Simulation summary

Boltzmann equation in r2SCAN+U+rVV10, with Hg's mass set to 65.4 run on Hg2WO4 (C2/c), temperature: 300, mass of: Hg, mass: 65.4 finished: fraction of κ_L due to wave-like tunneling at room temperature from the r2SCAN+U Boltzmann transport equation with one element's atomic mass altered = 8.47 %, ratio of four-phonon to total scattering for heat-transporting modes at room temperature in an r2SCAN+U BTE calculation with the mass of one atomic species altered = 15.0 %, phonon mean free path at 50% cumulative lattice thermal conductivity at room temperature (BTE, r2SCAN+U, one element's mass changed) = 26.0 nm, a-axis phonon thermal conductivity κ_ph at room temperature (Boltzmann transport, r2SCAN with Hubbard U, one element's mass artificially changed) = 2.92 W/m-K, b-axis lattice thermal conductivity κ_l at room temperature from Boltzmann transport theory in r2SCAN+U, with one element assigned a different mass = 1.34 W/m-K, κ_ph ∥ c (300 K, phonon BTE, r2SCAN+U, mass of one atomic species changed) = 3.72 W/m-K
Boltzmann equation in r2SCAN+U, with Zn's mass set to 24.3 run on Zn2Mo3O8 (P63mc), temperature: 300, mass of: Zn, mass: 24.3 finished: fraction of κ_L due to wave-like tunneling at room temperature from the r2SCAN+U Boltzmann transport equation with one element's atomic mass altered = 3.00 %, ratio of four-phonon to total scattering for heat-transporting modes at room temperature in an r2SCAN+U BTE calculation with the mass of one atomic species altered = 3.0 %, phonon mean free path at 50% cumulative lattice thermal conductivity at room temperature (BTE, r2SCAN+U, one element's mass changed) = 59.1 nm, a-axis phonon thermal conductivity κ_ph at room temperature (Boltzmann transport, r2SCAN with Hubbard U, one element's mass artificially changed) = 14.53 W/m-K, b-axis lattice thermal conductivity κ_l at room temperature from Boltzmann transport theory in r2SCAN+U, with one element assigned a different mass = 14.53 W/m-K, κ_ph ∥ c (300 K, phonon BTE, r2SCAN+U, mass of one atomic species changed) = 7.54 W/m-K